[LAK on r2SCAN geometries] a-In–Ga–Zn–O with cation ratio In:Ga:Zn = 5:1:6, H atom (of a hydroxyl; nearest O at 0.991 and 1.85 Å; its O has In at 2.12 Å (which has 5 O), In at 2.14 Å (5 O), In at 2.63 Å (6 O)) at interstitial H (charge +1; as a hydroxyl; nearest metals Ga at 2.6 Å, In at 2.7 Å, In at 2.8 Å, In at 2.9 Å and Zn at 3.3 Å) (remark: such values missed their lab check, which had only other elements; a learned potential made the glass): quadrupole coupling C_Q of ²H = 0.219 MHz, field-gradient asymmetry η = 0.04
[harmonic transition-state theory on rev-vdW-DF2] reaction AlF₂I* → AlFI* + F* on Al-terminated D023-ZrAl₃(110) (remark: this method missed its lab check on barriers): log10 of the forward rate constant in s⁻¹ (200 °C) = 7.8, log10 of the forward rate constant in s⁻¹ (300 °C) = 8.7, log10 of the forward rate constant in s⁻¹ (400 °C) = 9.4, log10 of the backward rate constant in s⁻¹ (300 °C, per site at unit coverages) = 10.5, log10 of the reaction probability per collision from the gas (300 °C) = 0.0
[DFT (r2SCAN)] amorphous Ga-Zn oxide (Ga:Zn = 5:1), 14 non-hydroxyl O atoms (those within 4 Å of the defect) at interstitial H (charge -1; as a hydroxyl; nearest metals Zn at 2.5 Å, Ga at 2.5 Å, Ga at 2.5 Å, Ga at 2.6 Å and Ga at 2.8 Å) (remark: not checked against measurements; a learned potential made the glass; metals trap two of the electrons; includes a lasting rearrangement of the glass; without the cell's charged background, about 0.2 eV higher per unit of positive charge): mean initial-state O 1s binding-energy shift (relative to the same atoms without the defect) = -0.16 eV
[transition-state theory on HSE06-D3(BJ)//r2SCAN+rVV10] bare (110) surface of GaSb, etch step *SbH + HF(g) → F (on 1 Ga) + *SbH-H (HF splitting its H-F bond; once the site has reacted with 1 HF), 1.58 nm² cell (remark: not checked against measurements): log10 of the rate of crossing the barrier in s⁻¹ (from the gas at 1 Torr, per free site, 25 °C) = -4.5, log10 of the rate of crossing the barrier in s⁻¹ (from the gas at 1 Torr, per free site, 250 °C) = -1.4, log10 of the rate of crossing the barrier in s⁻¹ (from the gas at 1 Torr, per free site, 600 °C) = 0.4, log10 of the rate constant of crossing the barrier in s⁻¹ (from the adsorbed state, 25 °C) = -4.0, log10 of the rate constant of crossing the barrier in s⁻¹ (from the adsorbed state, 250 °C) = 3.4, log10 of the rate constant of crossing the barrier in s⁻¹ (from the adsorbed state, 600 °C) = 7.4
[DFT (r2SCAN)] cubic SiC [F4̄3m, #216], Si-site Mg at a perfect (undissociated) screw dislocation, Burgers vector 1/2⟨110⟩, line along ⟨110⟩, core structure: glide set, reconstructed with a double period, one defect per 12.3 Å of line (remark: this method missed its lab check in Si): binding energy to the dislocation (positive if they attract, Fermi level at mid-gap, charge 0 at the core and -1 in the bulk) = 1.89 eV, binding energy to the dislocation (positive if they attract, charge 0) = 2.22 eV, binding energy to the dislocation (positive if they attract, charge -1) = 1.85 eV, binding energy to the dislocation (positive if they attract, charge -2) = 1.27 eV
[HSE06//r2SCAN+rVV10] initially bare Si₀.₅Ge₀.₅(100)-p(2×2) with buckled dimers after adsorption of 0.8 O per nm², reaction H2O(g) → O(surface) + H2(g), 1.23 nm² cell (remark: r2SCAN+rVV10 missed its lab check on metals; a rebuilt layer, which a real surface needn't reach; one random arrangement of the alloy): mean reaction energy (from zero up to this coverage) = -1.04 eV
[r2SCAN with semicore states] amorphous In-Ga-Zn oxide (In:Ga:Zn = 4:1:1), In atom (bonded to 5 O at 2.07 to 2.44 Å), defect-free, quenched sample 6 (remark: such values missed their lab check, which had only other elements; a learned potential made the glass): quadrupole coupling C_Q of ¹¹⁵In = 189 MHz
[DFT (r2SCAN)] arsenic substituted for silicon at the coincidence interface between silicon-terminated NiSi₂(111) and tantalum-terminated WC-structured TaN(0001), substituting on the most open Si site, one solute atom per 0.88 nm², matched at 7:12 surface cells, rotated by 10.9°, TaN strained by -1% and -1% (remark: not checked against measurements; an idealized interface, with no sites tried inside the TaN): segregation energy from a substitutional site in bulk NiSi2 (negative if bound) = -0.45 eV
[r2SCAN+rVV10] AlMe2(OiPr) adsorbed on fluorinated bixbyite In2O3(111), with 3.4 bridging F per nm², coverage 0.56 per nm², intact (remark: at best metastable, as a reacted form is lower in r2SCAN+rVV10): deformation energy of the surface = 0.36 eV, deformation energy of the adsorbate = 0.84 eV, interaction energy of the deformed adsorbate and surface = -4.15 eV, nonlocal dispersion term of the adsorption energy = -0.61 eV
[RPBE//rev-vdW-DF2] CH₂C(CH)O* → CH₂C(C)O* + H* on Al/Ru-terminated RuAl(110) (remark: not checked against measurements): reaction energy (each species adsorbed separately) = 0.05 eV
[DFT (r2SCAN)] a-In–Ga–Zn–O with cation ratio In:Ga:Zn = 1:2:1, Zn atom (bonded to 5 O; 3.01 Å from the defect) at interstitial H (charge +1; as a hydroxyl; nearest metals Zn at 2.4 Å, Ga at 2.5 Å, In at 2.7 Å, Zn at 2.8 Å and Zn at 2.9 Å) (remark: such values missed their lab check; a learned potential made the glass): quadrupole coupling C_Q of ⁶⁷Zn = 28.1 MHz, field-gradient asymmetry η = 0.26
[rev-vdW-DF2 with HSE06 band edges] luzonite Ga₃AlAs₄, Bi on the Ga site, an ordered alloy, with the pure elements as reservoirs (remark: not checked against measurements): formation energy with Fermi level in mid gap = 2.38 eV, most stable charge with Fermi level in mid gap = 0.00 e
[DD-PBE0 on HSE06 geometries] HfZrO₄ [Pc, #7], Y on the Hf site adjacent to F on the O site, polar orthorhombic phase, Hf and Zr in alternate (001) planes, charge +1, spin 1/2, on the O site with 2 Hf and 1 Zr at a mean 2.11 Å, about C1 symmetry, nucleus: Zr with 7 O at 2.05 to 2.24 Å, 2.17 Å from the atom with the most spin (remark: a lower, rearranged state exists): quadrupole coupling eQVzz/h of ⁹¹Zr = 31.1 MHz, net spin on the atom (in its Voronoi cell) = -0.020 electrons
[B2GP-PLYP-D3(BJ)//ωB97X-D3(BJ)] gas-phase dissociative ionization e⁻ + Cu(acac)(C2Me2) → Cu(acac) + MeC≡CMe⁺ + 2 e⁻, C2Me2: 2-butyne, acac: acetylacetonato (remark: not checked against measurements): thermochemical threshold energy at 0 K = 11.11 eV
[rev-vdW-DF2] reaction Ni(iPr-dad)2* → Ni(iPr-dad)* + iPr-dad* on Ni/Si-terminated NiSi(111) precovered with 7.8 Ni per nm², 1.54 nm² cell, iPr-dad: 1,4-diisopropyl-1,4-diazabutadiene (remark: this method missed its lab check on clean surfaces' barriers; DFT didn't follow the whole path): activation barrier from the adsorbed reactant = 1.18 eV, energy of the transition state relative to the gas-phase reactant = -1.78 eV
[r2SCAN+rVV10] Pbcn TiO₂ (001) slab model (α-PbO₂ prototype, 6 cation layers, no substrate), indexed on a 4.5 × 5.5 × 4.9 Å cell, 2×1 cell, with 2 HF taken up on each face per 50 Å² cell (remark: not checked against measurements; sensitive to the arrangement of H; the k-mesh can miss a band edge): electron affinity (from the bulk band edge, mean of both faces) = 4.97 eV
[r2SCAN+rVV10//rev-vdW-DF2] H₂ adsorbed on the Ir(211) surface with 2.2 preadsorbed EtCp ligands per nm², 1.82 nm² cell (remark: the same calculation in rev-vdW-DF2 missed its lab check on clean surfaces): adsorption energy (negative if bound) = -0.06 eV
[RPBE//r2SCAN+rVV10] bare TiN(100), reaction WF6 → WF5* + F* (dissociative adsorption), 1.16 nm² cell (remark: r2SCAN+rVV10 missed its lab check on barriers; its electronic state is in doubt; the path was followed in a higher electronic state): activation barrier (from the adsorbed state) = 0.47 eV, transition-state energy (relative to the separated reactants) = -0.86 eV, reverse barrier = 1.83 eV
[HSEsol] monoclinic HfO₂ [P2₁/c, #14], In on the Hf site adjacent to F on the O site, in its lowest form at each charge (remark: its two charges lie on unlike sites or axes; not checked against measurements): transition level above valence band (0/-2) = 5.30 eV, pressure coefficient of the transition level's height above the valence band (0/-2) = 24 meV/GPa, pressure coefficient of the transition level's depth below the conduction band (0/-2) = -13 meV/GPa
[r2SCAN+rVV10//rev-vdW-DF2] N2 adsorbed on Mo(110) precovered with 1.1 PhMe per nm², 1.75 nm² cell (remark: the same calculation in rev-vdW-DF2 missed its lab check on clean surfaces): adsorption energy (negative if bound) = -1.83 eV
[PBE0-D3(BJ) on r2SCAN+rVV10 geometries] a-CaMgSi₂O₆, one H2 molecule, at one cell's lowest site, centred 2.6 Å from the nearest atom of the undisturbed glass, closest contact H to O 2.42 Å (remark: not checked against measurements; a learned potential made the glass): solution energy (from the free gas, negative if bound) = -0.24 eV
[HISS] monoclinic ZrO2 [P21/c], Sn on Zr's site, net spin 1 μB at charge -1 and 0 μB at charge -2 (remark: one charge is never the lowest (negative U); the host also self-traps holes; such values missed their lab check): emission width at 0 K (hole capture at charge -2) = 0.60 eV
[PBE0-D3(BJ)/SMD//B3LYP-D4] aqueous acid attack by H₃O⁺ on cluster-modeled Sc₂O₃ (Sc(OH)F(H₂O)-OSc(OH)₂(H₂O)) with hydrolytic Sc-O bond rupture, 3 further explicit waters, etchant at 1 mol/L, hydrolysis (remark: this method missed its lab check; the change with temperature is unreliable; the metal has fewer neighbors than in many solids, so may react far more easily than its film; the metal may hold too few waters; ωB97M-V's barriers on metals are below measured ones; forms with a further bridge, which can be much lower, were left out): log10 of the Eyring rate per bond in s⁻¹ (80 °C, 1 mol/L of etchant) = 7.0, log10 of the Eyring rate per bond in s⁻¹ (160 °C, 1 mol/L of etchant) = 8.0
[r2SCAN on r2SCAN+rVV10 geometries] pristine p(2×2)-reconstructed Ge(100) with buckled dimers, surface Ge atom (bonded to 3 Ge, and to C of the adsorbate; 0.5 Å below the adsorbate-free surface's top heavy atom; one of 2 alike) beside intact adsorbed C2H4, coverage 0.78 per nm²: Bader charge of Ge (ground state) = 0.27 e, Bader charge of Ge (with the core hole, counting its charge) = -0.05 e, range of the initial-state Ge 3d5/2 shifts over the like atoms (highest less lowest) = 0.22 eV